First-principles data

According to r2SCAN meta-GGA, Ga$_2$Pt$_4$HfSc (P$\bar{6}$m2) has a cell volume per atom of 17.0 A^3/atom.